Computed values

the gas-phase reaction Rh(EtCp)(cod) → Rh(cyclo[C(CH2)CHCHCHCH])(cod) + CH3 (cod: 1,5-cyclooctadiene) was studied in a collision-limit estimate on r2SCAN-D4//PBE0-D3(BJ) with Lindemann falloff (remark: not checked against measurements), where its decadic logarithm of the maximum rate coefficient in s⁻¹ at 300 °C in 100 Pa of N2 equals -7.2.

Within a collision-limit estimate on ωB97M-V//PBE0-D3(BJ) with Lindemann falloff, the gas-phase reaction CH3CH(CH3)NCHCHO → CH3C(CH3)NCHCHO + H (remark: not checked against measurements) is found to have a decadic logarithm of the maximum rate coefficient in s⁻¹ at 300 °C in 100 Pa of N2 of -12.0.

the gas-phase reaction CH3CH(CH3)NCCH2 → CH3CHCH3 + CH2CN was studied in a collision-limit estimate on PBE0-D3(BJ) with Lindemann falloff (remark: not checked against measurements), where its decadic logarithm of the maximum rate coefficient in s⁻¹ at 300 °C in 100 Pa of N2 equals -0.8.

the gas-phase reaction Ir(CH2CHCHCH2)Cp → IrCp + CH2CHCHCH2 was studied in a collision-limit estimate on ωB97M-V//PBE0-D3(BJ) with Lindemann falloff (remark: not checked against measurements; the products need a change of spin), where its decadic logarithm of the maximum rate coefficient in s⁻¹ at 300 °C in 100 Pa of N2 equals -20.2.

the gas-phase reaction CH3C(NH)NH2 → CH2C(NH)NH2 + H was studied in a collision-limit estimate on r2SCAN-D4//PBE0-D3(BJ) with Lindemann falloff (remark: not checked against measurements), where its decadic logarithm of the maximum rate coefficient in s⁻¹ at 300 °C in 100 Pa of N2 equals -17.8.

the gas-phase reaction Nb(CH3)3Cl2 → Nb(CH3)2Cl2 + CH3 was studied in a collision-limit estimate on r2SCAN-D4//PBE0-D3(BJ) with Lindemann falloff (remark: not checked against measurements), where its decadic logarithm of the maximum rate coefficient in s⁻¹ at 300 °C in 100 Pa of N2 equals 2.1.

Within a collision-limit estimate on ωB97M(2)//PBE0-D3(BJ) with Lindemann falloff, the gas-phase reaction Ni(dmap)2 → Ni(dmap) + dmap (dmap: 1-dimethylamino-2-propoxide) (remark: not checked against measurements; a ground state's spin is unsure) is found to have a decadic logarithm of the maximum rate coefficient in s⁻¹ at 300 °C in 100 Pa of N2 of -20.4.

Within a collision-limit estimate on CCSD(T)//PBE0-D3(BJ) with Lindemann falloff, the gas-phase reaction Ru(CH3)Cp(CO)2 → RuCp(CO)2 + CH3 (remark: not checked against measurements) is found to have a decadic logarithm of the maximum rate coefficient in s⁻¹ at 300 °C in 100 Pa of N2 of -3.2.

the gas-phase reaction Al(Me-amd)I2 → Al(CH3NC(CH3)NCH2)I2 + H (Me-amd: N,N'-dimethylacetamidinate) was studied in a collision-limit estimate on ωB97M-V//PBE0-D3(BJ) with Lindemann falloff (remark: not checked against measurements), where its decadic logarithm of the maximum rate coefficient in s⁻¹ at 300 °C in 100 Pa of N2 equals -17.6.

Within a collision-limit estimate on ωB97M-V//PBE0-D3(BJ) with Lindemann falloff, the gas-phase reaction TiCl3 → TiCl2 + Cl (remark: not checked against measurements) is found to have a decadic logarithm of the maximum rate coefficient in s⁻¹ at 300 °C in 100 Pa of N2 of -24.8.

the gas-phase reaction Al(EtCp)I2 → AlHI2 + cyclo[C(CHCH3)CHCHCHCH] was studied in transition-state theory on ωB97M-V//PBE0-D3(BJ) with Lindemann falloff (remark: this method missed its lab check on main-group rates; the saddle lies below the separated products; a bond opens before this saddle, over an unknown barrier), where its decadic logarithm of the maximum rate coefficient in s⁻¹ at 300 °C in 100 Pa of N2 equals -5.0.

the gas-phase reaction Zn(C2H5)Br → Zn(C2H5) + Br was studied in a collision-limit estimate on CCSD(T)//PBE0-D3(BJ) with Lindemann falloff (remark: not checked against measurements), where its decadic logarithm of the maximum rate coefficient in s⁻¹ at 300 °C in 100 Pa of N2 equals -20.2.

Within a collision-limit estimate on CCSD(T)//PBE0-D3(BJ) with Lindemann falloff, the gas-phase reaction TaI5 → TaI4 + I (remark: not checked against measurements) is found to have a decadic logarithm of the maximum rate coefficient in s⁻¹ at 300 °C in 100 Pa of N2 of -0.3.

Within transition-state theory on ωB97M-V//PBE0-D3(BJ) with Lindemann falloff, the gas-phase reaction Mo(acac)3 → Mo(acac)2(CH3) + CH3C(O)CHCO (acac: acetylacetonate) (remark: this method missed its lab check on main-group rates; the saddle lies below the separated products; a bond opens before this saddle, over an unknown barrier) is found to have a decadic logarithm of the maximum rate coefficient in s⁻¹ at 300 °C in 100 Pa of N2 of -10.6.

the gas-phase reaction IrCp(CO)2 → Ir(CO)2 + Cp was studied in a collision-limit estimate on CCSD(T)//PBE0-D3(BJ) with Lindemann falloff (remark: not checked against measurements; spin-orbit coupling is treated only roughly), where its decadic logarithm of the maximum rate coefficient in s⁻¹ at 300 °C in 100 Pa of N2 equals -17.1.

the gas-phase reaction CH3CH(CH3)NCHCH3 → CH3CHCH3 + CH3CHN was studied in a collision-limit estimate on PBE0-D3(BJ) with Lindemann falloff (remark: not checked against measurements), where its decadic logarithm of the maximum rate coefficient in s⁻¹ at 300 °C in 100 Pa of N2 equals -6.8.

Within a collision-limit estimate on ωB97M-V//PBE0-D3(BJ) with Lindemann falloff, the gas-phase reaction Ru(cymene)(tmm) → Ru(tmm) + cymene (cymene: p-cymene, tmm: trimethylenemethane) (remark: not checked against measurements; unsure, as CCSD(T) disagrees) is found to have a decadic logarithm of the maximum rate coefficient in s⁻¹ at 300 °C in 100 Pa of N2 of -6.8.

the gas-phase reaction Al(EtCp)(CH3)2 → Al(EtCp)(CH3) + CH3 was studied in a collision-limit estimate on r2SCAN-D4//PBE0-D3(BJ) with Lindemann falloff (remark: not checked against measurements), where its decadic logarithm of the maximum rate coefficient in s⁻¹ at 300 °C in 100 Pa of N2 equals -8.7.

the gas-phase reaction SiI3CH2CHCH2 → CH2CHCH2 + SiI3 was studied in a collision-limit estimate on CCSD(T)//PBE0-D3(BJ) with Lindemann falloff (remark: not checked against measurements; the program warned about an electronic state), where its decadic logarithm of the maximum rate coefficient in s⁻¹ at 300 °C in 100 Pa of N2 equals -7.7.

the gas-phase reaction AlH2(CH3O) → AlH2 + CH3O was studied in a collision-limit estimate on CCSD(T)//PBE0-D3(BJ) with Lindemann falloff (remark: not checked against measurements), where its decadic logarithm of the maximum rate coefficient in s⁻¹ at 300 °C in 100 Pa of N2 equals -26.5.

Within a collision-limit estimate on PBE0-D3(BJ) with Lindemann falloff, the gas-phase reaction AlH3(N(CH3)3) → AlH2(N(CH3)3) + H (remark: not checked against measurements) is found to have a decadic logarithm of the maximum rate coefficient in s⁻¹ at 300 °C in 100 Pa of N2 of -14.6.

Within a collision-limit estimate on r2SCAN-D4//PBE0-D3(BJ) with Lindemann falloff, the gas-phase reaction Rh(cod)Cp → Rh(cyclo[CH2CH2CHCHCH2CHCHCH])Cp + H (cod: 1,5-cyclooctadiene) (remark: not checked against measurements) is found to have a decadic logarithm of the maximum rate coefficient in s⁻¹ at 300 °C in 100 Pa of N2 of -14.8.

the gas-phase reaction cyclo[CH(CH3)CH2CH2CH2CH2] → cyclo[CH2CH2CH2CH2CH] + CH3 was studied in a collision-limit estimate on ωB97M(2)//PBE0-D3(BJ) with Lindemann falloff (remark: not checked against measurements), where its decadic logarithm of the maximum rate coefficient in s⁻¹ at 300 °C in 100 Pa of N2 equals -14.3.

the gas-phase reaction WOI2 → WOI + I was studied in a collision-limit estimate on ωB97M-V//PBE0-D3(BJ) with Lindemann falloff (remark: not checked against measurements), where its decadic logarithm of the maximum rate coefficient in s⁻¹ at 300 °C in 100 Pa of N2 equals -15.1.

Within transition-state theory on ωB97M(2)//PBE0-D3(BJ) with Lindemann falloff, the gas-phase reaction Al(CH3CH(CH2)CH3)2(CH2CHCH2) → Al(CH3CH(CH2)CH3)(CH2CHCH2)(CH3) + CH3CHCH2 (remark: the same calculation in ωB97M-V missed its lab check on main-group rates; a bond opens before this saddle, over an unknown barrier) is found to have a decadic logarithm of the maximum rate coefficient in s⁻¹ at 300 °C in 100 Pa of N2 of -1.0.

the gas-phase reaction Rh2Cl2(PF3)4 → Rh2Cl2(PF3)3 + PF3 was studied in a collision-limit estimate on ωB97M-V//PBE0-D3(BJ) with Lindemann falloff (remark: not checked against measurements), where its decadic logarithm of the maximum rate coefficient in s⁻¹ at 300 °C in 100 Pa of N2 equals 1.2.

the gas-phase reaction CH3Br → CH3 + Br was studied in a collision-limit estimate on CCSD(T)//PBE0-D3(BJ) with Lindemann falloff (remark: not checked against measurements), where its decadic logarithm of the maximum rate coefficient in s⁻¹ at 300 °C in 100 Pa of N2 equals -13.7.

the gas-phase reaction Al(dmap)(CH3)2 → Al(CH3)2 + dmap (dmap: 1-dimethylamino-2-propoxide) was studied in a collision-limit estimate on CCSD(T)//PBE0-D3(BJ) with Lindemann falloff (remark: not checked against measurements), where its decadic logarithm of the maximum rate coefficient in s⁻¹ at 300 °C in 100 Pa of N2 equals -33.1.

Within a collision-limit estimate on PBE0-D3(BJ) with Lindemann falloff, the gas-phase reaction Rh(Me-amd)(CO)2 → Rh(Me-amd)(CO) + CO (Me-amd: N,N'-dimethylacetamidinate) (remark: not checked against measurements) is found to have a decadic logarithm of the maximum rate coefficient in s⁻¹ at 300 °C in 100 Pa of N2 of -2.4.

the gas-phase reaction Hf(CH3O)(MeCp)2(CH3) → Hf(CH3O)(MeCp)2 + CH3 was studied in a collision-limit estimate on PBE0-D3(BJ) with Lindemann falloff (remark: not checked against measurements), where its decadic logarithm of the maximum rate coefficient in s⁻¹ at 300 °C in 100 Pa of N2 equals -5.3.

Within a collision-limit estimate on ωB97M-V//PBE0-D3(BJ) with Lindemann falloff, the gas-phase reaction Ru(acac)3 → Ru(CH3C(O)CHCO)(acac)2 + CH3 (acac: acetylacetonate) (remark: not checked against measurements) is found to have a decadic logarithm of the maximum rate coefficient in s⁻¹ at 300 °C in 100 Pa of N2 of -6.1.

Within a collision-limit estimate on CCSD(T)//PBE0-D3(BJ) with Lindemann falloff, the gas-phase reaction CH3CH(CH3)NCH2 → CH3CHNCH2 + CH3 (remark: not checked against measurements) is found to have a decadic logarithm of the maximum rate coefficient in s⁻¹ at 300 °C in 100 Pa of N2 of -9.6.